{"formula": "Li2TiF6", "sg": "P42/mnm", "case": "(001) surface, 18.1 Å film", "xc": "HSE", "ionization potential [eV]": 10.0}
{"formula": "diamond-cubic germanium", "sg": "Fd-3m, #227", "case": "(001) surface, 5.8 Å film with H-terminated surfaces", "xc": "HSEsol", "ionization potential [eV]": 5.5}
{"formula": "CdBiS2Br", "sg": "C2/m, #12", "case": "(100) surface, 19.9 Å thick", "xc": "GGA-PBE", "ionization potential [eV]": 5.0}
{"formula": "alpha-silver aluminum oxide", "case": "(11-20) surface, 4.3 Å thick", "xc": "HSE06@PBE", "ionization potential [eV]": 6.2}
{"formula": "Ga6P3Sb2As", "sg": "C2, #5", "case": "(100) surface, 12.3 Å thick", "xc": "r²SCAN", "ionization potential [eV]": 5.1}
{"formula": "IGZO", "sg": "R3m, #160", "case": "(11-20) surface, 5.0 Å thick", "xc": "GGA-PBEsol", "ionization potential [eV]": 6.0}
{"formula": "metacinnabar (mercuric sulfide)", "case": "(110) surface, 12.5 Å thick", "xc": "GGA-PBEsol", "ionization potential [eV]": 5.5, "experiment": "HgS (phase not stated): ionisation energy 5.9 eV (photoelectric threshold)"}
{"formula": "Mg3Zn2O5", "sg": "C2/m, #12", "case": "(100) surface, 17.3 Å thick", "xc": "GGA-PBEsol", "ionization potential [eV]": 4.2}
{"formula": "Zr2S3Se", "case": "2D form", "xc": "GGA-PBEsol", "ionization potential [eV]": 6.0}
{"formula": "zincblende SiGe", "case": "(110) surface, 3.9 Å film with H-terminated surfaces", "xc": "GGA-PBE", "ionization potential [eV]": 5.1}
{"formula": "rutile hafnia", "case": "(001) surface, 9.6 Å thick", "xc": "DFT-LDA", "ionization potential [eV]": 6.3}
{"formula": "AgGaSSe", "sg": "Cc, #9", "case": "(010) surface, 12.3 Å thick", "xc": "r2SCAN+rVV10", "ionization potential [eV]": 6.0}